DFT results

| Formula | Space group | Method | Electron band mass [m_e] |
|---|---|---|---|
| Ga1 I5 Na4 | I4/m | r2SCAN meta-GGA | 0.37 |
| As1 Bi1 Mg2 Rb2 | P4mm | r2SCAN meta-GGA | 0.13 |
| Cd3Be2SeTe4 | I-4m2 | r²SCAN+rVV10 | 0.14 |
| Be3Cd3Se2Te4 | P3m1 | r2SCAN meta-GGA | 0.18 |
| Ba6 S8 Sn1 | Fm-3m | TM | 0.39 |
| Cd1 Mg1 O2 | Pmmn | DFT-LDA | 0.22 |
| Cd3 Mg3 S5 Se1 | P3m1 | DFT (PBEsol) | 0.19 |
| Al1 Ga1 S3 | R3c | DFT (PBEsol) | 0.18 |
| O2 S3 Sb2 Sr2 | C2/m | r2SCAN meta-GGA | 0.38 |
| Ag2 Mg1 S4 Sn1 | I-42m | vdW-DF | 0.18 |
| Cs1 Cu1 Se2 Zn1 | Cmme | r2SCAN meta-GGA | 0.41 |
| C1 Cs1 F1 O3 Sn1 | P-6m2 | DFT (PBEsol) | 0.55 |